Calculated properties

HSE06 with spin–orbit coupling predicts that molybdenum sulfoselenide (MoSeS) (P-3m1, trigonal) has an undoped conductivity σ divided by scattering time τ at 600 K of 4.4e-05 ×10¹⁸ per Ω m s. r²SCAN gives Ca2PdAuAl4 (Amm2, orthorhombic) an abs(C_Q) for Au of 166 MHz and a highest Au NQR frequency of 86.6 MHz.